When monoclinic barium metastannate (P2$_1$/c) is calculated with DFT (r2SCAN), the valence-band separation E$_{v1}$ − E$_{v2}$ is 0.00 eV. When CsK2SbF6 (R3) is calculated with DFT (r2SCAN), the valence-band separation E$_{v1}$ − E$_{v2}$ is 1.91 eV.